Within optB88-vdW//r2SCAN+rVV10, the reaction Cu(hfac)2 → Cu(hfac)* + hfac* (Cu(hfac)2 = bis(hexafluoroacetylacetonato)copper) at a full inhibitor layer of aniline (bound by aniline → C6H6N* + ½ H2; 1.9 per nm²) on bare ruthenium(0001) (supercell area of 1.57 nm²) (remark: not checked against measurements) is found to have a reaction energy to the adsorbed products, relative to the separated reactants of -3.23 eV.
The reaction MoCl5 → MoCl4(Cl)* + Cl* (in which the surface's Si-Cl bond parts, with what it took from the surface in brackets) on Cl- and NH-capped β-Si3N4(0001) (6.0 and 6.0 sites/nm², respectively) (supercell area of 1.50 nm²) was studied in optB88-vdW//r2SCAN+rVV10 (remark: not checked against measurements), where its reaction energy to the adsorbed products, relative to the separated reactants equals -0.47 eV.
The reaction Mo(MeCp)(CO)2(NO) → Mo(CO)2(NO)* + MeCp* (Mo(MeCp)(CO)2(NO) = dicarbonyl(methylcyclopentadienyl)(nitrosyl)molybdenum) on amorphous WO3 with 4.1 OH/nm² (model of the native oxide on W) (supercell area of 1.46 nm²) was studied in HSE06-D3(BJ)//r2SCAN+rVV10 (remark: not checked against measurements; one patch of a glass that a learned potential made), where its reaction energy to the adsorbed products, relative to the separated reactants equals 0.38 eV.
The reaction MoCl3(μ-O)* + H2 → MoHCl2(μ-O)* + HCl on Si(100)-(2×1), with one H on each dimer atom, carrying the product of MoOCl4 → MoOCl3* + Cl* (opening one of the surface's Si-Si bonds) (supercell area of 1.18 nm²) was studied in r2SCAN+rVV10 (remark: not checked against measurements; the precursor's own reaction is doubtful), where its ΔE_rxn (separated reactants → separated products) equals 0.93 eV.
The reaction MoCl5 → MoCl4* + Cl* at a full inhibitor layer of butanethiol (bound by BuSH → C4H9S* + ½ H2; 5.3 per nm²), less one molecule per cell, on (110)-oriented W with a (2×1) superstructure of O in threefold hollows (one O per two surface W atoms) (supercell area of 1.70 nm²) was studied in optB88-vdW//r2SCAN+rVV10 (remark: not checked against measurements; a product has no bond to the surface, and might desorb; the reference layer relaxed to a lower form), where its reaction energy to the adsorbed products, relative to the separated reactants equals -1.51 eV.
Within RPBE//r2SCAN+rVV10, the reaction Ru(tmm)(CO)3 → C7H5O3Ru* + H* (by C-H scission; Ru(tmm)(CO)3 = tricarbonyl(trimethylenemethane)ruthenium) on bare copper(111) (supercell area of 0.88 nm²) (remark: not checked against measurements) is found to have a reaction energy to the adsorbed products, relative to the separated reactants of 2.18 eV.
Within rev-vdW-DF2//r2SCAN+rVV10, the reaction O-H* + Hf(NMe2)4 → O-Hf(NMe2)3* + HNMe2 (Hf(NMe2)4 = tetrakis(dimethylamido)hafnium) at a full inhibitor layer of FC6H4NH2 (bound by FC6H4NH2 + OH* → C6H5NF* + H2O; 3.3 per nm²) on amorphous HfO2 with 6.7 OH per 100 Å² of surface (supercell area of 1.19 nm²) (remark: not checked against measurements; a surface atom is drawn up, over an unknown barrier; one patch of a glass that a learned potential made; the inhibitors move aside, over an unknown barrier) is found to have a reaction energy to the adsorbed products, relative to the separated reactants of -0.10 eV and a ΔE_rxn (separated reactants → separated products) of -0.17 eV.
Within optB88-vdW//r2SCAN+rVV10, the reaction Ru(cymene)(chd) → Ru(cymene)* + chd (Ru(cymene)(chd) = (1,3-cyclohexadiene)(p-cymene)ruthenium) on hydroxylated monoclinic ZrO2(-111) facet bearing 4.5 bridging OH groups per square nanometer (supercell area of 1.33 nm²) (remark: not checked against measurements; other bonds change too) is found to have a reaction energy to the adsorbed products, relative to the separated reactants of 0.02 eV, a ΔE_rxn (separated reactants → separated products) of 0.78 eV and an energy of desorption of the volatile product of 0.76 eV.
Within rev-vdW-DF2//r2SCAN+rVV10, the reaction MoOCl4 → MoOCl4(Cl)* (in which the surface's Si-Cl bond parts, with what it took from the surface in brackets) on (101)-oriented α-cristobalite SiO2 capped with 4.9 Cl atoms per nm² of surface (supercell area of 1.63 nm²) (remark: not checked against measurements) is found to have a reaction energy to the adsorbed products, relative to the separated reactants of -0.15 eV.
The reaction Hf(NMe2)4 → C8H23HfN4* + H* (by C-H scission, on the surface's metal atoms; Hf(NMe2)4 = tetrakis(dimethylamido)hafnium) on bare β-Mo2N(001) (1.44 nm² cell) was studied in optB88-vdW//r2SCAN+rVV10 (remark: not checked against measurements; its electronic state is in doubt; r2SCAN+rVV10's magnetism here may be an artefact; the slab has a lower form), where its reaction energy to the adsorbed products, relative to the separated reactants equals -3.80 eV.
Within r2SCAN+rVV10, the reaction Hf(NMe2)4 → Hf(NMe2)3* + NMe2* (Hf(NMe2)4 = tetrakis(dimethylamido)hafnium) at a full inhibitor layer of aniline (bound by aniline → C6H6N* + H*; 3.6 per nm²), less one molecule per cell, on bare Si-Co-Si-terminated CoSi2(111) surface (supercell area of 1.10 nm²) (remark: not checked against measurements) is found to have a reaction energy to the adsorbed products, relative to the separated reactants of 1.11 eV.
Within optB88-vdW//r2SCAN+rVV10, the reaction O-H* + HfCpCl3 → O-Hf(C5H5)Cl2* + HCl (HfCpCl3 = trichloro(cyclopentadienyl)hafnium) on non-crystalline RuO2 skin on Ru(0001) carrying 3.8 OH groups per nm² (native oxide of ruthenium, modelled) (supercell area of 1.57 nm²) (remark: not checked against measurements; its electronic state is in doubt; one patch of a glass that a learned potential made; other bonds change too) is found to have a ΔE_rxn (separated reactants → separated products) of -0.37 eV.
Within rev-vdW-DF2//r2SCAN+rVV10, the reaction Ru(EtCp)* + H2 → RuH(EtCp)* + H* (with that H on an atom that held the fragment) on amorphous MoO3 with 4.1 OH per nm² (a model of molybdenum's native oxide), carrying the product of O-H* + Ru(EtCp)(dmpd) → O-Ru(EtCp)* + Hdmpd (supercell area of 1.46 nm²) (remark: not checked against measurements; one patch of a glass that a learned potential made; the precursor's own reaction is doubtful) is found to have a reaction energy to the adsorbed products, relative to the separated reactants of -0.23 eV.
The reaction NiCp2 → C10H9Ni* + H* (by C-H scission, with the H going to the surface's N; NiCp2 = bis(cyclopentadienyl)nickel) on clean (100)-oriented TiN surface (supercell area of 1.16 nm²) was studied in RPBE//r2SCAN+rVV10 (remark: not checked against measurements), where its reaction energy to the adsorbed products, relative to the separated reactants equals 0.99 eV.
Within r2SCAN+rVV10, the reaction HfCp(NMe2)3 → Hf(C5H5)(NMe2)2* + NMe2* (HfCp(NMe2)3 = (cyclopentadienyl)tris(dimethylamido)hafnium) on hydroxylated (0001) face of hexagonal La2O3 at an areal OH density of 10.0 nm⁻² (supercell area of 1.20 nm²) (remark: not checked against measurements; the slab has a lower form; the surface has many forms, and lower ones may exist) is found to have a reaction energy to the adsorbed products, relative to the separated reactants of -2.06 eV.
Within optB88-vdW//r2SCAN+rVV10, the reaction O-H* + MoO2Br2 → O-MoO2Br* + HBr on model of the native oxide film on cobalt, wurtzite CoO(0001) with bridging OH at a surface density of 5.7 nm⁻² (supercell area of 1.40 nm²) (remark: not checked against measurements; other bonds change too; this method nearly closes the oxide's gap) is found to have a ΔE_rxn (separated reactants → separated products) of -1.24 eV.
Within rev-vdW-DF2//r2SCAN+rVV10, the reaction O-H* + Ru(PhEt)(Et-chd) → O-Ru(PhEt)(Et-chd·H)* (Ru(PhEt)(Et-chd) = (1-ethyl-1,4-cyclohexadiene)(ethylbenzene)ruthenium) on 4H-SiC(0001) surface with one OH group bonded to each topmost Si (supercell area of 0.98 nm²) (remark: not checked against measurements; on the hexagonally stacked one of this polytype's two terraces) is found to have a reaction energy to the adsorbed products, relative to the separated reactants of 0.63 eV.
The reaction MoCl5 → MoCl4* + Cl* at a full inhibitor layer of pyridine (bound by pyridine → C5H4N* + ½ H2; 4.2 per nm²), less one molecule per cell, on bare platinum(111) (supercell area of 1.67 nm²) was studied in optB88-vdW//r2SCAN+rVV10 (remark: not checked against measurements; its electronic state is in doubt; the inhibitors move aside, over an unknown barrier), where its reaction energy to the adsorbed products, relative to the separated reactants equals -1.85 eV.
The reaction SiH3Cl → SiH3* + Cl* (with one of the surface's OH pulled off it and onto the Si in the product's settled form, so that the unit has no bond to the surface) on amorphous Al2O3 with 7.2 OH per 100 Å² of surface (supercell area of 1.11 nm²) was studied in rev-vdW-DF2//r2SCAN+rVV10 (remark: not checked against measurements; a product has no bond to the surface, and might desorb; one patch of a glass that a learned potential made; the slab has a lower form), where its annealed-surface reaction energy, separated reactants to adsorbed products equals -0.94 eV.
Within r2SCAN+rVV10, the reaction MoCl5 → MoCl4* + Cl* at a full inhibitor layer of trimethoxy(propyl)silane (bound by Si(nPr)(OMe)3 + H* → SiC5H13O2* + CH4O; 1.6 per nm²), less one molecule per cell, on amorphous Ta2O5 with 4.7 OH per 100 Å² of surface (supercell area of 1.27 nm²) (remark: not checked against measurements; in the adsorbed product the ligand only bridges to the surface; one patch of a glass that a learned potential made; the slab has a lower form) is found to have a reaction energy to the adsorbed products, relative to the separated reactants of -1.40 eV.